O at the Σ7 (321)[-111] symmetric tilt grain boundary in fcc Cu, interstitial, 4.18 solute atoms per nm²
functional: DFT (r2SCAN)
remark: the solute changed the boundary's structure
shortest O-Cu distance: 1.99 Å
Bader charge of the O solute: -1.09 e
expansion normal to the boundary, relative to the clean one: 0.19 Å